{"formula": "V_O near the nitrided SiO2/polar-face 4H-SiC interface", "case": "0.6 Å into the amorphous SiO2 from interface 2, the C face, (000-1), of 4H-SiC against nitrided SiO2, at a site bonded to 1 C + 1 Si", "xc": "HSE06", "remark": "one site in one model; one charge is only metastable; this method missed its lab check", "vertical level above valence band of 4H-SiC (charge -2 to -1) [eV]": 2.29, "relaxation energy after the vertical transition (charge -2 to -1) [eV]": 1.35, "mass-weighted displacement ΔQ between the charge states (-1/-2) [amu^½ Å]": 2.9}